Within hybrid DFT (HSE06), InRh$_{2}$Ta$_{2}$(101) surface in I4/mmm (9.3 Å thick layer) (remark: doubtful: it includes the strain energy of another functional's geometry) is found to have a surface energy γ of 2.43 J/m2.

Within r2SCAN+D3(BJ)-ATM+SOC, BiY$_{2}$Te(11$\bar{2}$0) surface in R$\bar{3}$m (4.4 Å thick layer) (remark: doubtful: it includes the strain energy of another functional's geometry) is found to have a surface energy γ of 0.89 J/m2.

In$_{6}$N$_{3}$PAs$_{2}$(10$\bar{1}$0) surface in P31m (17.3 Å thick layer) was studied in DFT-PBEsol, where its surface energy γ equals 0.14 J/m2.

The (11-20) surface of NiAl in P3m1 (6.8 Å film) was studied in MACE-MPA-0 (machine-learned potential), where its surface energy γ equals 1.38 J/m2.

Within r2SCAN+SOC, IrSc$_{2}$Mg(110) surface in P4/mmm (13.2 Å thick layer) is found to have a surface energy γ of 1.14 J/m2.

Within DFT-PBEsol, Au$_{5}$Ta(010) surface in Amm2 (8.4 Å thick layer) (remark: doubtful: the cells may differ in a second way, such as a distortion that only some of them made, so their differences needn't come from the stated change) is found to have a surface energy γ of 1.29 J/m2.

alpha-iron disilicide(001) surface (15.3 Å thick layer) was studied in optB88-vdW (remark: doubtful: it includes the strain energy of another functional's geometry), where its surface energy γ equals 2.09 J/m2.

The (10-10) surface of Ti3Rh4Au in R-3m (6.3 Å film) was studied in PET-OMAD-S (machine-learned potential), where its surface energy γ equals 2.06 J/m2.